First-principles data

We ran r2SCAN on Nb1 O2 Pt1 (No. 187) and found that its B_0 is 245 GPa.
We ran r2SCAN+rVV10 on Ag2 Mg4 Pd1 Pt1 (No. 123) and found that its elastic shear modulus is 36 GPa and its elastic modulus is 96 GPa.